Simulation summary

| compound | space group | case | method | remark | result |
|---|---|---|---|---|---|
| BiSb3Tl4 | I4/mmm | - | rVV10 | - | lowest optical phonon at the zone centre (negative if imaginary) -83.06 cm⁻¹ |
| FeCoPt2 | P4/mmm | - | MVS | - | theoretical band gap 0.00 eV |
| La3STe2 | P-3m1 | - | PET-OMat-S (machine-learned potential) | without LO-TO splitting | highest zone-center phonon frequency 241 cm-1 |
| ClHSZr | R3m | - | r2SCAN+D3(BJ) | without LO-TO splitting | highest zone-center phonon frequency 1347 cm-1 |
| Co4Ni6CuAg | I4/mmm | - | MACE-MPA-0 (machine-learned potential) | - | shear modulus (Hill average) 92.41 GPa; Young's modulus (Hill average) 238.4 GPa; highest zone-centre vibration of the computed cell 257.7 cm⁻¹; energy of mixing from Co2Ni3Cu and Co2Ni3Ag in the P4/mmm structure 2.227 meV/atom; Poisson's ratio (Hill average) 0.290; longitudinal speed of sound in a polycrystal 5.877 km/s |
| Al4Pt4TaV3 | P-43m | - | hybrid DFT (HSE06) | - | theoretical band gap 0.76 eV |
| AuBaInZn | R3m | - | PET-OMAD-S (machine-learned potential) | - | shear modulus (Hill average) 15.09 GPa; Young's modulus (Hill average) 40.71 GPa; elastic constant C11 83.12 GPa; elastic constant C12 50.35 GPa; elastic constant C13 28.56 GPa; elastic constant C33 49.45 GPa |
| Ca6PtAg | Amm2 | +1.5% uniaxial strain along [010] | r2SCAN+SOC | - | density of states within about 0.2 eV of the Fermi level 0.690 states/eV per atom; energy relative to the unstrained cell 0.537 meV/atom; uniaxial stress, positive in tension 0.403 GPa |
| Ag4CaZn2 | I4/mmm | - | DFT (r2SCAN) | - | resistivity from phonons at 300 K (in the basal plane) 12.73 μΩ cm; resistivity from phonons at 300 K (along c) 10.85 μΩ cm; electron-phonon coupling constant λ 0.382; electrons' mean free path at 300 K 10.98 nm |
| AgCNTe | Cm | - | DFT-LDA | - | volume 27.5 Å³/atom |
| Fe6GeLa3Si2 | C2/m | - | PET-OMat-S (machine-learned potential) | - | formation energy -0.33 eV/atom |
| BiCa2Sb2 | Immm | +2.4% (100) biaxial strain, out-of-plane dimension fixed | DFT (r2SCAN) | without LO-TO splitting | highest zone-center phonon frequency 164 cm-1 |